{"compound": "zinc-blende boron phosphide", "system": "silicon interstitial defect (Si_i)", "method": "hybrid DFT (HSE06)", "remark": "a lower state may be missing; a charge may not be stable; this method missed its lab check on levels", "zero-phonon line (ZPL) for electron capture at q = +1 [eV]": 1.19, "lattice reorganization energy λ (e⁻ capture, initial q = +1) [eV]": 0.07, "vertical emission energy for radiative electron capture by the +1 state [eV]": 1.12, "emission FWHM at 300 K for electron capture in charge state +1 [eV]": 0.14}
{"compound": "silicon", "system": "substitutional yttrium (Y_Si)", "method": "r2SCAN with HSE06 band edges", "remark": "not converged with the cell's size; a charge may not be stable; this method missed its lab check on levels", "E_ZPL (hole capture, initial charge -1) [eV]": 0.66}
{"compound": "α-quartz germanium dioxide", "space_group": "P3_121", "system": "carbon interstitial defect (C_i)", "method": "r2SCAN with HSE06 band edges", "remark": "a lower state may be missing", "E_ZPL (hole capture, initial charge +1) [eV]": 3.12, "relaxation energy E_rel (hole capture, initial charge +1) [eV]": 2.99, "mean phonon energy of the q → q + 1 hole-capture transition with q = +1 [meV]": 26, "Huang–Rhys factor S (lower bound, hole capture, q = +1)": 113.3, "classical hole capture barrier from the configuration coordinate diagram (initial charge +1) [eV]": 0.00}
{"compound": "zinc oxide", "system": "arsenic at the zinc position (As_Zn)", "method": "r2SCAN with HSE06 band edges", "E_ZPL (hole capture, initial charge +1) [eV]": 1.30, "relaxation energy E_rel (hole capture, initial charge +1) [eV]": 0.85, "mean phonon energy of the q → q + 1 hole-capture transition with q = +1 [meV]": 40, "Huang–Rhys factor S (lower bound, hole capture, q = +1)": 21.3, "classical hole capture barrier from the configuration coordinate diagram (initial charge +1) [eV]": 0.06}
{"compound": "rutile MgF2", "space_group": "P42/mnm", "system": "Ge on Mg's site", "method": "DD-RSH-CAM", "E_ZPL (hole capture, initial charge -1) [eV]": 11.90, "relaxation energy E_rel (hole capture, initial charge -1) [eV]": 2.26, "mean phonon energy of the q → q + 1 hole-capture transition with q = -1 [meV]": 45, "Huang–Rhys factor S (lower bound, hole capture, q = -1)": 50.0, "classical hole capture barrier from the configuration coordinate diagram (initial charge -1) [eV]": 10.29, "vertical emission energy for radiative hole capture by the -1 state [eV]": 9.64}
{"compound": "HfSiO4", "space_group": "I41/amd", "system": "P on Hf's site", "method": "r2SCAN with HSE06 band edges", "remark": "this method missed its lab check on levels", "zero-phonon line (ZPL) for electron capture at q = +1 [eV]": 4.49, "lattice reorganization energy λ (e⁻ capture, initial q = +1) [eV]": 2.38, "average phonon energy for electron capture in charge state +1 [meV]": 77, "lower bound to the Huang-Rhys S factor for electron capture at a centre in charge state +1": 30.9, "classical energy barrier to non-radiative electron capture by the defect in charge state +1 [eV]": 0.47, "emission FWHM at 300 K for electron capture in charge state +1 [eV]": 1.06}
{"compound": "CuAu-I Ga0.5Al0.5As", "system": "rhodium at the gallium position (Rh_Ga), ordered alloy", "method": "DD-RSH-CAM", "zero-phonon line (ZPL) for electron capture at q = 0 [eV]": 1.29, "lattice reorganization energy λ (e⁻ capture, initial q = 0) [eV]": 0.17, "average phonon energy for electron capture in charge state 0 [meV]": 30, "lower bound to the Huang-Rhys S factor for electron capture at a centre in charge state 0": 5.7, "classical energy barrier to non-radiative electron capture by the defect in charge state 0 [eV]": 1.85, "vertical emission energy for radiative electron capture by the 0 state [eV]": 1.12}
{"compound": "Al7BN8", "space_group": "Cm", "system": "phosphorus interstitial defect (P_i), ordered alloy", "method": "r2SCAN with HSE06 band edges", "remark": "a lower state may be missing", "zero-phonon line (ZPL) for electron capture at q = +2 [eV]": 2.78, "lattice reorganization energy λ (e⁻ capture, initial q = +2) [eV]": 2.69}
{"compound": "hexagonal molybdenum disilicide", "system": "aluminum interstitial defect (Al_i)", "method": "hybrid DFT (HSE06)", "remark": "an unsure finite-size correction; a charge may not be stable; a lower state may be missing; the guest may have taken a host atom's site; this method missed its lab check on levels", "zero-phonon line (ZPL) for electron capture at q = +2 [eV]": 0.28, "lattice reorganization energy λ (e⁻ capture, initial q = +2) [eV]": 0.07, "vertical emission energy for radiative electron capture by the +2 state [eV]": 0.21, "emission FWHM at 300 K for electron capture in charge state +2 [eV]": 0.15}
{"compound": "2H-molybdenum disulfide", "space_group": "P6_3/mmc", "system": "copper interstitial defect (Cu_i)", "method": "DD-RSH-CAM", "remark": "a lower state may be missing; this method missed its lab check on levels", "E_ZPL (hole capture, initial charge 0) [eV]": 1.22, "relaxation energy E_rel (hole capture, initial charge 0) [eV]": 0.06, "vertical emission energy for radiative hole capture by the 0 state [eV]": 1.16, "emission bandwidth at 300 K for hole capture by a center of charge 0 [eV]": 0.13}
{"compound": "zinc-blende AlP", "space_group": "F-43m", "system": "Si on P's site", "method": "hybrid DFT (HSE06)", "remark": "not checked against measurements", "zero-phonon line (ZPL) for electron capture at q = 0 [eV]": 1.54, "lattice reorganization energy λ (e⁻ capture, initial q = 0) [eV]": 0.40, "average phonon energy for electron capture in charge state 0 [meV]": 46, "lower bound to the Huang-Rhys S factor for electron capture at a centre in charge state 0": 8.7, "classical energy barrier to non-radiative electron capture by the defect in charge state 0 [eV]": 0.82, "vertical emission energy for radiative electron capture by the 0 state [eV]": 1.14}
{"compound": "yttrium aluminum garnet (YAG)", "system": "titanium at the aluminum position (Ti_Al), 16a site, CN = 6 (O), d_avg = 1.92 Å", "method": "r2SCAN with HSE06 band edges", "remark": "this method missed its lab check on levels", "E_ZPL (hole capture, initial charge 0) [eV]": 4.52, "relaxation energy E_rel (hole capture, initial charge 0) [eV]": 1.13, "mean phonon energy of the q → q + 1 hole-capture transition with q = 0 [meV]": 79, "Huang–Rhys factor S (lower bound, hole capture, q = 0)": 14.3, "classical hole capture barrier from the configuration coordinate diagram (initial charge 0) [eV]": 2.56, "emission bandwidth at 300 K for hole capture by a center of charge 0 [eV]": 0.73}